First-principles data

Within r2SCAN+rVV10, Rb<sub>7</sub>ZrP<sub>4</sub> [No. 31] is found to have a Zr-site V<sub>zz</sub> of -1.17 ×10²¹ V/m², a η<sub>Q</sub>(Zr) of 0.92, a modulus of the zirconium nuclear quadrupole coupling e²Qq/h of 4.99 MHz and a max. NQR freq. (Zr) of 1.34 MHz.